Relaxed structures from a DFT study of a Ga vacancy near the interface of SiO2 on GaN(1-100)

They can include metastable forms and reference structures, such as a clean host or a free molecule. Learned potentials proposed many of the starting structures, and made any amorphous part.

A periodic cell (Ga79H4N80O70Si35, charge +1), relaxed in r2SCAN:
268
Lattice="12.7344 0 0 0 10.3688 0 -0.7418 0.9081 25.2844" pbc="T T T"
N 10.905 4.937 0.441
Ga 1.39 2.821 0.62
N 4.584 4.862 0.612
Ga 1.403 8.055 0.592
N 1.47 10.043 0.575
N 7.723 4.631 0.676
N 1.407 4.765 0.652
Ga 10.942 7.916 0.706
Ga 7.747 8.029 0.695
N 10.86 9.86 0.662
Ga 4.598 2.908 0.757
Ga 4.556 8.081 0.796
N 4.633 10.034 0.811
Ga 7.766 2.725 0.899
N 7.715 10.001 0.876
Ga 12.506 0.25 1.456
Ga 9.345 5.361 1.548
Ga 12.503 5.418 1.482
Ga 6.179 5.442 1.638
Ga 2.977 5.494 1.582
N 9.336 7.327 1.647
N 12.575 7.385 1.605
Ga 9.375 0.21 1.705
Ga 2.985 0.297 1.67
N 12.679 2.138 1.669
N 2.994 2.252 1.664
N 2.929 7.437 1.667
N 6.17 7.389 1.675
Ga 6.164 0.285 1.813
N 9.268 2.099 1.849
N 6.119 2.229 1.805
Ga 12.503 2.85 3.427
N 2.976 4.826 3.425
N 9.351 4.795 3.428
N 12.513 4.803 3.36
Ga 12.543 8.025 3.434
N 12.531 9.984 3.372
Ga 2.968 2.873 3.484
N 6.16 4.819 3.482
Ga 2.946 8.042 3.495
Ga 6.164 8.019 3.516
Ga 9.354 7.984 3.484
N 9.359 9.938 3.528
N 2.97 10.001 3.484
Ga 6.156 2.872 3.586
Ga 9.384 2.854 3.556
N 6.158 9.97 3.591
Ga 1.363 5.445 4.342
Ga 7.777 0.24 4.447
Ga 10.972 0.234 4.382
Ga 1.355 0.261 4.361
Ga 4.545 0.261 4.443
N 1.371 2.219 4.385
N 4.543 2.219 4.441
N 10.971 2.195 4.429
Ga 7.767 5.441 4.393
Ga 10.954 5.439 4.355
Ga 4.552 5.459 4.392
N 1.367 7.396 4.417
N 4.546 7.405 4.416
N 7.762 7.384 4.425
N 10.966 7.383 4.395
N 7.765 2.201 4.461
Ga 1.364 2.855 6.228
N 1.368 4.806 6.193
N 4.562 4.81 6.23
N 7.765 4.801 6.233
N 10.941 4.799 6.203
Ga 10.961 8.023 6.241
N 1.372 9.988 6.209
N 10.956 9.977 6.226
Ga 10.947 2.845 6.254
Ga 4.556 2.859 6.264
Ga 7.77 2.853 6.287
Ga 1.375 8.032 6.253
Ga 4.549 8.031 6.262
Ga 7.761 8.024 6.264
N 4.549 9.983 6.263
N 7.763 9.976 6.273
N 2.957 2.206 7.139
Ga 2.956 5.447 7.138
N -0.207 2.202 7.163
N 6.161 2.206 7.159
N 9.36 2.204 7.186
Ga 6.165 5.442 7.15
Ga 9.361 5.436 7.158
Ga 12.523 5.441 7.152
N -0.194 7.392 7.206
N 2.958 7.398 7.2
N 6.149 7.392 7.166
N 9.368 7.386 7.157
Ga -0.2 10.616 7.161
Ga 2.952 10.62 7.157
Ga 6.153 10.618 7.158
Ga 9.368 10.616 7.161
Ga -0.222 2.845 8.992
Ga 2.962 2.848 8.97
Ga 9.348 2.844 9.03
Ga 6.169 2.852 8.996
N -0.218 4.8 8.991
N 2.956 4.803 8.968
N 6.17 4.801 8.986
N 9.356 4.792 8.996
Ga 6.144 8.024 9.008
Ga 9.373 8.024 8.992
N -0.201 9.972 8.994
N 2.958 9.978 8.989
N 6.147 9.975 8.981
N 9.357 9.98 8.99
Ga -0.178 8.023 9.063
Ga 2.957 8.031 9.06
N 1.375 2.182 9.862
N 4.566 2.19 9.86
N 7.742 2.217 9.948
N 10.937 2.205 9.947
Ga 4.56 5.448 9.875
Ga 7.769 5.414 9.934
Ga 1.371 5.461 9.913
N 7.765 7.366 9.858
Ga 1.381 10.588 9.94
Ga 4.553 10.601 9.905
Ga 7.742 10.63 9.876
Ga 10.948 10.615 9.917
Ga 10.932 5.419 9.956
N 4.551 7.397 9.979
N 10.954 7.373 9.952
N 1.403 7.405 10.081
Ga 1.377 2.872 11.645
Ga 7.773 8.036 11.648
Ga 4.558 2.851 11.666
N 1.36 4.831 11.72
N 4.562 4.805 11.675
N 4.533 9.96 11.727
N 7.724 9.982 11.672
N 10.95 9.955 11.73
Ga 7.717 2.839 11.814
Ga 10.944 2.851 11.79
N 7.784 4.779 11.787
N 10.908 4.797 11.805
Ga 10.957 8.004 11.779
N 1.388 9.933 11.767
Ga 4.573 8.023 11.851
Ga 1.411 8.009 12.025
N 2.955 2.223 12.521
N -0.158 2.145 12.621
N 9.338 2.15 12.647
N 6.248 7.336 12.611
N 9.319 7.422 12.65
Ga 9.327 10.586 12.6
N 6.093 2.141 12.714
Ga 2.984 5.413 12.653
Ga 6.149 5.38 12.653
Ga -0.206 10.546 12.706
Ga 6.141 10.549 12.669
Ga 2.966 10.621 12.705
Ga -0.215 5.365 12.761
Ga 9.337 5.441 12.804
N -0.243 7.318 12.91
N 3.097 7.366 13.107
H 9.358 2.429 13.631
Si 2.906 2.864 14.17
O 2.895 4.449 14.154
O 5.994 4.408 14.18
O 6.086 9.538 14.189
O 9.16 9.775 14.194
H 2.906 10.266 14.191
Si 0.045 2.753 14.26
Si 5.77 2.835 14.327
O -0.194 4.334 14.263
Si 6.368 7.965 14.262
Si 9.215 8.179 14.261
O -0.214 9.605 14.274
Si 12.151 8.067 14.521
O 9.418 5.004 14.568
O 1.522 2.299 14.793
O 4.285 2.347 14.82
Si 3.624 7.468 14.895
O 7.826 7.599 14.894
O 10.603 7.747 14.941
O 5.205 7.076 14.95
O 11.68 1.893 15.068
O 6.699 2.143 15.416
O 3.665 8.915 15.674
O 0.162 7.364 15.759
O 2.847 6.433 15.856
Si 9.327 4.683 16.142
O 10.319 3.479 16.55
O 7.866 4.138 16.542
Si 11.342 2.267 16.601
Si 7.248 2.691 16.834
O 8.208 1.463 17.188
O 9.646 5.852 17.204
O -0.033 2.747 17.316
Si 3.887 9.165 17.285
O 10.752 1 17.403
Si 0.089 7.582 17.38
Si 2.777 6.407 17.492
O 0.391 9.163 17.559
O 2.787 10.298 17.652
O 1.236 6.586 17.946
O 6.232 2.936 18.048
O 3.625 7.708 17.964
O 5.283 9.632 17.987
Si 9.348 1.05 18.21
O 3.4 5.086 18.18
O 11.468 7.295 18.193
Si 1.425 9.987 18.473
Si 10.109 6.517 18.593
O 9.047 9.988 18.815
Si 0.395 2.499 18.853
O 0.794 0.958 19.065
O 8.898 7.464 19.086
O 1.601 3.474 19.152
O 9.414 2.194 19.354
O 4.108 2.775 19.389
Si 3.075 4.007 19.359
Si 5.699 2.547 19.513
Si 5.625 9.84 19.589
O 1.813 9.003 19.67
O 6.036 1.012 19.845
Si 8.54 8.846 19.817
O 11.934 2.866 19.856
O 10.414 5.568 19.9
O 6.93 8.964 20.033
Si 10.555 2.35 20.494
O 4.305 9.542 20.504
O 6.353 3.431 20.716
O 3.132 4.648 20.834
Si 2.904 8.766 20.815
O 3.269 7.213 20.874
O 10.787 0.885 21.11
O 8.141 5.342 21.147
O 5.465 5.851 21.2
O 9.43 8.977 21.188
Si 9.738 5.068 21.293
O 10.027 3.489 21.506
Si 6.662 4.799 21.516
Si 3.867 5.89 21.51
O 12.085 8.949 21.737
Si 10.693 9.8 21.802
O 2.073 9.145 22.142
O 10.353 5.778 22.661
Si 0.588 9.281 22.771
O 6.655 4.695 23.148
O 3.49 5.823 23.098
O 0.298 10.867 23.102
O 10.493 10.125 23.376
O 2.643 0.886 23.823
O 8.247 11.047 23.792
O 8.266 6.61 23.893
O 5.454 11.086 23.872
Si 9.859 6.425 24.055
O 5.64 6.867 24.128
O 0.54 8.426 24.145
Si 9.813 0.936 24.239
Si 1.104 1.293 24.227
Si 6.89 5.87 24.222
O 10.374 2.415 24.289
O 0.859 2.867 24.331
Si 4.044 6.659 24.349
O 10.473 7.863 24.429
Si 6.896 1.184 24.51
Si 4.045 1.308 24.474
O 4.097 2.907 24.515
O 3.475 8.136 24.51
H 7.115 8.745 24.467
O 6.993 2.757 24.631
H 0.681 6.035 24.978

A periodic cell (Ga79H4N80O70Si35, charge +1), relaxed in r2SCAN:
268
Lattice="12.7344 0 0 0 10.3688 0 -0.7418 0.9081 25.2844" pbc="T T T"
N 12.207 1.794 0.423
Ga 1.542 2.883 0.363
N 10.909 4.954 0.419
N 1.49 10.021 0.536
N 1.401 4.77 0.597
N 4.58 4.846 0.608
Ga 1.413 8.003 0.581
N 7.725 4.623 0.7
Ga 10.895 7.791 0.659
Ga 7.757 8.021 0.681
N 10.811 9.767 0.674
Ga 4.634 2.894 0.773
Ga 4.572 8.072 0.8
N 4.642 10.03 0.816
N 7.72 9.997 0.886
Ga 7.817 2.729 0.989
Ga 12.444 5.397 1.428
Ga 12.489 10.395 1.432
Ga 9.381 5.325 1.527
N 2.894 2.257 1.612
Ga 6.196 5.435 1.639
Ga 2.988 5.491 1.572
N 12.574 7.384 1.583
Ga 2.991 0.296 1.658
N 9.307 7.303 1.661
N 2.931 7.429 1.663
N 6.172 7.383 1.672
Ga 9.333 0.222 1.772
Ga 6.17 0.289 1.831
N 9.381 2.092 1.823
N 6.111 2.225 1.829
N 12.508 4.802 3.349
N 12.523 10.019 3.335
N 2.966 4.829 3.41
N 9.344 4.777 3.433
Ga 12.53 8.004 3.414
Ga 9.351 2.827 3.531
Ga 2.953 2.883 3.456
N 6.149 4.813 3.486
Ga 2.949 8.043 3.49
Ga 6.165 8.009 3.517
Ga 9.332 7.967 3.476
N 2.96 10.007 3.468
Ga 6.144 2.864 3.606
N 9.348 9.914 3.56
N 6.152 9.961 3.6
Ga 12.483 2.974 3.785
Ga 1.379 5.471 4.343
Ga 10.947 0.217 4.393
Ga 1.357 0.25 4.362
Ga 4.541 0.262 4.446
N 1.36 2.215 4.375
N 4.504 2.219 4.43
Ga 7.762 5.426 4.396
Ga 4.553 5.458 4.394
Ga 10.905 5.451 4.359
N 1.357 7.411 4.407
N 4.536 7.404 4.413
N 7.751 7.369 4.435
N 10.964 7.388 4.391
Ga 7.763 0.241 4.47
N 7.75 2.198 4.481
N 10.939 2.178 4.462
N 1.361 4.804 6.183
N 4.551 4.807 6.229
N 7.754 4.796 6.241
N 10.934 4.796 6.205
Ga 10.953 8.018 6.249
N 1.36 9.991 6.198
N 10.953 9.972 6.229
Ga 7.746 2.845 6.294
Ga 10.907 2.846 6.314
Ga 1.379 2.853 6.272
Ga 4.545 2.854 6.263
Ga 1.368 8.033 6.26
Ga 4.544 8.029 6.265
Ga 7.749 8.016 6.27
N 4.538 9.981 6.26
N 7.75 9.967 6.287
Ga 2.954 5.447 7.146
N 2.953 2.2 7.152
N 6.139 2.204 7.17
N 9.334 2.194 7.208
N 12.519 2.205 7.166
Ga 6.157 5.437 7.161
Ga 9.344 5.433 7.17
Ga 12.514 5.441 7.16
N -0.199 7.39 7.207
N 2.948 7.398 7.199
N 6.137 7.386 7.173
N 9.363 7.383 7.162
Ga -0.209 10.614 7.171
Ga 2.947 10.613 7.166
Ga 6.14 10.615 7.171
Ga 9.352 10.604 7.173
Ga -0.227 2.844 9.008
Ga 2.959 2.844 8.987
Ga 6.153 2.847 9.005
N -0.225 4.799 8.993
N 2.949 4.801 8.971
N 6.162 4.799 8.996
N 9.348 4.79 9.005
Ga 6.135 8.021 9.018
Ga 9.366 8.021 9.002
N -0.208 9.972 8.994
N 2.949 9.976 8.989
N 6.136 9.971 8.988
N 9.35 9.975 8.998
Ga 9.33 2.841 9.052
Ga -0.183 8.023 9.072
Ga 2.951 8.03 9.068
N 1.367 2.182 9.87
N 4.557 2.188 9.876
Ga 4.553 5.446 9.888
Ga 7.76 5.411 9.95
Ga 1.366 5.461 9.921
N 7.758 7.363 9.865
Ga 1.375 10.585 9.95
Ga 4.543 10.596 9.921
Ga 7.729 10.627 9.887
Ga 10.941 10.612 9.925
N 7.728 2.214 9.963
N 10.928 2.204 9.953
Ga 10.925 5.418 9.965
N 4.543 7.395 9.987
N 10.95 7.372 9.958
N 1.397 7.405 10.085
Ga 4.547 2.847 11.681
Ga 1.373 2.872 11.654
N 1.356 4.834 11.725
N 4.555 4.804 11.687
Ga 7.769 8.036 11.656
N 4.524 9.96 11.736
N 7.716 9.981 11.681
N 10.945 9.956 11.735
Ga 7.705 2.837 11.832
Ga 10.936 2.852 11.798
N 7.782 4.779 11.806
N 10.903 4.799 11.812
Ga 10.955 8.007 11.788
N 1.38 9.935 11.768
Ga 4.568 8.026 11.86
Ga 1.409 8.016 12.035
N 2.945 2.227 12.531
N -0.169 2.148 12.624
N 6.245 7.335 12.617
Ga 9.32 10.585 12.606
N 6.083 2.139 12.733
N 9.331 2.15 12.655
Ga 2.978 5.414 12.668
Ga 6.141 5.38 12.667
N 9.318 7.424 12.659
Ga -0.207 10.548 12.709
Ga 6.128 10.546 12.678
Ga 2.955 10.616 12.734
Ga -0.218 5.372 12.765
Ga 9.338 5.444 12.825
N -0.246 7.325 12.92
N 3.095 7.369 13.119
H 9.359 2.42 13.641
Si 2.889 2.862 14.178
O 2.878 4.45 14.168
O 5.987 4.406 14.194
O 6.089 9.537 14.199
O 9.157 9.778 14.201
H 2.875 10.277 14.208
Si 0.03 2.762 14.259
Si 5.754 2.834 14.343
O -0.191 4.344 14.265
Si 6.369 7.965 14.268
Si 9.215 8.182 14.27
O -0.226 9.618 14.283
Si 12.149 8.077 14.532
O 9.473 5.048 14.6
O 1.502 2.295 14.792
O 4.269 2.351 14.834
Si 3.63 7.479 14.904
O 7.826 7.597 14.901
O 5.208 7.072 14.954
O 10.603 7.756 14.955
O 11.636 1.934 15.068
O 6.675 2.143 15.441
O 3.689 8.921 15.687
O 0.166 7.382 15.773
O 2.852 6.448 15.869
Si 9.357 4.73 16.175
O 7.896 4.145 16.506
Si 11.374 2.323 16.613
O 10.386 3.567 16.625
Si 7.285 2.703 16.825
O 8.286 1.496 17.137
O 0.054 2.762 17.249
O 9.597 5.897 17.269
Si 3.899 9.183 17.291
Si 0.102 7.597 17.393
O 10.807 1.071 17.461
Si 2.792 6.428 17.503
O 0.397 9.18 17.577
O 2.797 10.317 17.653
O 1.251 6.604 17.962
O 3.629 7.734 17.98
O 5.291 9.649 18.007
O 6.326 2.939 18.084
Si 9.374 1.094 18.217
O 3.436 5.115 18.188
O 11.488 7.294 18.211
Si 1.434 10.019 18.475
Si 10.129 6.537 18.649
Si 0.438 2.543 18.801
O 9.043 10.028 18.803
O 0.811 1 19.057
O 1.641 3.504 19.147
O 8.966 7.514 19.199
O 4.144 2.77 19.328
Si 3.125 4.012 19.344
O 9.393 2.237 19.374
Si 5.73 2.55 19.521
Si 5.63 9.844 19.608
O 11.939 2.978 19.732
O 1.816 9.048 19.686
O 6.037 1.014 19.878
O 10.451 5.578 19.945
Si 8.558 8.916 19.852
O 6.946 8.984 20.053
Si 10.614 2.406 20.428
O 4.317 9.519 20.528
O 6.345 3.436 20.741
O 3.22 4.604 20.839
O 3.288 7.165 20.785
Si 2.919 8.72 20.793
O 10.969 0.91 20.918
O 8.19 5.288 21.172
O 5.518 5.878 21.206
O 9.412 9.156 21.237
Si 9.795 5.078 21.351
O 10.141 3.485 21.542
Si 6.693 4.8 21.532
Si 3.914 5.885 21.488
Si 10.753 9.914 21.745
O 12.055 8.934 21.754
O 2.08 8.989 22.148
O 10.37 5.801 22.717
Si 0.599 9.184 22.756
O 3.505 5.848 23.072
O 0.389 10.788 23.055
O 6.664 4.693 23.158
O 10.632 10.511 23.262
O 2.72 11.15 23.792
O 8.335 0.952 23.852
O 8.265 6.611 23.908
O 5.5 11.105 23.876
Si 9.879 6.543 24.101
O 0.524 8.355 24.145
Si 1.195 1.205 24.168
O 0.932 2.792 24.169
Si 6.91 5.857 24.246
O 5.651 6.854 24.156
O 10.349 8.08 24.233
Si 4.058 6.653 24.345
Si 9.843 0.886 24.374
H 7.136 8.785 24.449
Si 4.079 1.291 24.478
O 4.012 2.886 24.519
O 3.477 8.125 24.52
Si 6.896 1.253 24.572
O 10.779 2.529 24.657
O 6.88 2.818 24.698
H 0.639 6.122 24.954

A periodic cell (Ga79H4N80O70Si35, charge +2, net moment 1 μB), relaxed in r2SCAN:
268
Lattice="12.7344 0 0 0 10.3688 0 -0.7418 0.9081 25.2844" pbc="T T T"
N 10.905 4.962 0.432
Ga 1.433 2.822 0.618
N 4.572 4.843 0.612
Ga 1.399 8.043 0.591
N 10.834 9.894 0.622
N 1.453 10.027 0.584
N 7.718 4.621 0.685
N 1.401 4.761 0.655
Ga 10.922 7.918 0.696
Ga 7.736 8.019 0.699
Ga 4.612 2.883 0.78
Ga 4.551 8.069 0.802
N 4.614 10.02 0.824
Ga 7.797 2.695 0.925
N 7.695 9.976 0.888
Ga 12.494 0.216 1.462
Ga 12.509 5.428 1.49
Ga 6.172 5.423 1.639
Ga 9.324 5.357 1.561
Ga 2.978 5.483 1.585
N 12.559 7.389 1.599
Ga 2.975 0.288 1.677
Ga 9.337 0.258 1.715
N -0.008 2.113 1.701
N 2.984 2.241 1.67
N 9.332 7.322 1.653
N 2.918 7.423 1.672
N 6.155 7.368 1.687
Ga 6.153 0.282 1.819
N 9.35 2.128 1.796
N 6.12 2.219 1.81
N 2.967 4.814 3.434
N 9.341 4.782 3.438
N 12.502 4.795 3.366
Ga 12.53 8.014 3.433
N 12.515 9.972 3.374
Ga 9.365 2.821 3.513
Ga 12.493 2.844 3.461
Ga 2.963 2.857 3.488
N 6.149 4.803 3.492
Ga 2.936 8.031 3.494
Ga 6.155 8.006 3.515
Ga 9.342 7.981 3.478
N 9.348 9.925 3.531
N 2.956 9.989 3.497
Ga 6.155 2.85 3.586
N 6.146 9.956 3.605
Ga 1.355 5.434 4.339
Ga 10.934 5.427 4.348
Ga 7.769 0.24 4.441
Ga 10.951 0.23 4.372
Ga 1.341 0.255 4.358
Ga 4.537 0.254 4.441
N 1.361 2.211 4.401
N 10.956 2.185 4.439
Ga 4.546 5.445 4.389
Ga 7.76 5.423 4.388
N 1.355 7.384 4.426
N 4.534 7.392 4.429
N 7.752 7.368 4.434
N 10.955 7.372 4.404
N 4.533 2.207 4.455
N 7.758 2.193 4.48
Ga 1.36 2.841 6.223
Ga 10.931 2.835 6.245
N 1.36 4.796 6.206
N 4.552 4.8 6.246
N 7.754 4.791 6.249
N 10.933 4.79 6.217
Ga 1.364 8.022 6.249
Ga 10.949 8.013 6.232
N 1.36 9.978 6.225
N 10.943 9.966 6.237
Ga 4.549 2.847 6.26
Ga 7.757 2.837 6.276
Ga 4.54 8.022 6.257
Ga 7.752 8.014 6.253
N 4.539 9.973 6.28
N 7.754 9.964 6.286
Ga 2.946 5.438 7.131
Ga 6.157 5.431 7.143
Ga 12.513 5.431 7.145
Ga 2.941 10.616 7.146
Ga 6.149 10.614 7.144
Ga 12.516 10.612 7.149
N 2.949 2.199 7.163
N 6.149 2.199 7.185
N 9.349 2.195 7.204
N 12.517 2.195 7.177
Ga 9.351 5.426 7.151
N -0.204 7.383 7.22
N 2.947 7.391 7.218
N 6.139 7.382 7.18
N 9.358 7.377 7.172
Ga 9.357 10.609 7.154
Ga -0.236 2.844 8.982
Ga 2.952 2.849 8.963
Ga 6.165 2.849 8.989
Ga 9.342 2.84 9.021
N -0.222 4.798 9.009
N 2.946 4.803 8.988
N 6.16 4.799 9.008
N 9.349 4.788 9.014
Ga 6.143 8.014 8.997
Ga 9.366 8.017 8.986
N -0.221 9.964 9.011
N 2.948 9.976 9.018
N 6.146 9.966 8.998
N 9.348 9.973 9.011
Ga -0.196 8.012 9.055
Ga 2.944 8.024 9.054
N 1.366 2.183 9.884
N 4.557 2.187 9.89
Ga 4.55 5.447 9.866
Ga 7.764 5.411 9.927
Ga 1.362 5.461 9.914
N 7.755 7.363 9.879
Ga 1.347 10.597 9.898
Ga 4.563 10.607 9.854
Ga 7.742 10.632 9.867
Ga 10.932 10.616 9.922
N 7.735 2.214 9.971
N 10.928 2.203 9.963
Ga 10.927 5.417 9.954
N 4.545 7.4 9.998
N 10.944 7.371 9.973
N 1.393 7.408 10.102
Ga 1.336 2.902 11.64
Ga 7.782 8.026 11.648
Ga 4.566 2.886 11.658
N 1.357 4.846 11.745
N 4.548 4.824 11.694
N 7.71 9.975 11.695
Ga 7.734 2.852 11.808
Ga 10.933 2.857 11.786
N 7.782 4.789 11.81
N 10.909 4.801 11.818
Ga 4.558 7.981 11.841
Ga 10.95 8.002 11.785
N 1.374 9.924 11.808
N 4.546 9.944 11.782
N 10.94 9.955 11.757
Ga 1.383 7.979 12.016
Ga 2.949 10.723 12.373
N 2.945 2.229 12.536
N -0.168 2.152 12.63
N 6.244 7.346 12.65
Ga 6.165 10.609 12.595
Ga 9.326 10.597 12.616
N 6.088 2.159 12.729
N 9.333 2.155 12.666
Ga 2.969 5.405 12.682
Ga 6.146 5.351 12.655
N 9.309 7.428 12.674
Ga -0.238 10.566 12.733
Ga -0.231 5.369 12.787
Ga 9.349 5.442 12.813
N -0.252 7.327 12.936
N 3.095 7.382 13.113
H 9.361 2.437 13.649
Si 2.888 2.846 14.203
O 2.916 4.427 14.186
O 5.94 4.404 14.202
O 9.049 9.781 14.199
Si 0.033 2.748 14.27
Si 5.747 2.828 14.348
O -0.145 4.333 14.284
Si 6.377 7.841 14.298
Si 9.21 8.192 14.271
O 6.053 9.521 14.27
O -0.168 9.623 14.294
Si 12.157 8.093 14.545
O 9.509 5.058 14.579
O 1.511 2.241 14.784
O 4.264 2.265 14.807
Si 3.584 7.509 14.875
O 7.826 7.592 14.935
H 5.318 9.759 14.878
O 5.166 7.083 15.01
O 10.6 7.823 14.958
O 11.645 1.903 15.06
O 6.644 2.105 15.44
O 3.722 9.037 15.561
O 2.76 6.523 15.823
O 0.137 7.389 15.793
Si 9.37 4.698 16.144
O 7.896 4.112 16.413
Si 11.365 2.277 16.613
O 10.379 3.522 16.59
Si 7.281 2.694 16.817
O 8.258 1.472 17.123
O 9.599 5.862 17.226
Si 3.843 9.24 17.246
O 0.037 2.712 17.26
O 10.778 1.017 17.421
Si 0.042 7.618 17.416
Si 2.737 6.458 17.473
O 0.311 9.205 17.592
O 2.697 10.326 17.552
O 3.618 7.764 17.86
O 5.236 9.718 17.929
O 1.217 6.644 17.969
O 6.319 2.994 18.053
O 3.386 5.139 18.121
Si 9.354 1.048 18.197
O 11.427 7.296 18.209
Si 1.384 10.019 18.473
Si 10.075 6.511 18.625
O 9.022 9.97 18.738
Si 0.416 2.534 18.826
O 0.817 1 19.097
O 1.609 3.525 19.12
O 8.861 7.456 19.105
O 9.381 2.189 19.345
O 4.127 2.826 19.284
Si 3.089 4.054 19.315
Si 5.711 2.593 19.493
O 1.84 9.014 19.62
Si 5.604 9.887 19.553
O 11.902 2.929 19.747
O 6.032 1.05 19.795
Si 8.517 8.865 19.789
O 10.403 5.557 19.911
O 6.901 8.993 19.967
Si 10.569 2.36 20.442
O 4.284 9.591 20.456
O 6.322 3.448 20.723
O 3.172 4.684 20.785
O 3.308 7.242 20.829
Si 2.902 8.784 20.799
O 10.876 0.88 20.98
O 9.415 9.038 21.141
O 8.15 5.302 21.157
O 5.489 5.879 21.209
Si 9.746 5.051 21.316
O 10.067 3.465 21.505
Si 6.66 4.802 21.541
Si 3.888 5.921 21.501
O 12.072 8.942 21.725
Si 10.706 9.833 21.744
O 2.051 9.143 22.11
O 10.359 5.771 22.669
Si 0.573 9.27 22.771
O 3.469 5.845 23.072
O 0.281 10.853 23.104
O 6.646 4.675 23.16
O 10.477 10.231 23.285
O 2.615 0.865 23.832
O 8.181 11.005 23.783
O 8.253 6.584 23.873
O 5.413 11.066 23.878
Si 9.848 6.467 24.042
O 5.623 6.836 24.124
O 0.536 8.412 24.139
Si 9.726 0.896 24.229
Si 1.081 1.276 24.238
O 10.239 2.446 24.238
Si 6.881 5.852 24.24
O 0.796 2.845 24.329
Si 4.03 6.645 24.352
O 10.425 7.915 24.389
Si 6.848 1.166 24.531
Si 4.014 1.297 24.487
O 4.047 2.893 24.521
O 3.463 8.123 24.516
H 7.084 8.689 24.484
O 6.957 2.736 24.643
H 0.674 6.039 24.983
